formula & functional & remark & result \\
\hline
exchange equilibrium [HfF₅(OH)]^2- + HF <=> [HfF₆]^2- + H₂O in aqueous medium & ωB97M-V/SMD//B3LYP-D4 with 12 explicit outer waters & not checked against measurements, and ωB97M-V/SMD's mean absolute error on binding constants is 1.8 log units & log10 of the equilibrium constant at 25 °C 6.8; standard Gibbs energy of reaction at 25 °C -39.0 kJ/mol \\
one Ti atom on substrate-free graphene with a hexagonal six-atom vacancy whose 6 undercoordinated edge atoms are exchanged for O & rev-vdW-DF2 on r2SCAN+rVV10 geometries & the same calculation in r2SCAN+rVV10 missed its lab check; a lower state that displaces an atom of the sheet isn't counted & binding energy (at its deepest site, against the free atom, positive if bound) 1.73 eV; energy relative to an adatom on the pristine sheet (at its deepest site) 0.03 eV \\